First-principles data

| formula | symmetry | method | average volume per atom [Å3/atom] |
|---|---|---|---|
| SnGeO4 | I-4m2 | SCAN+rVV10 | 12 |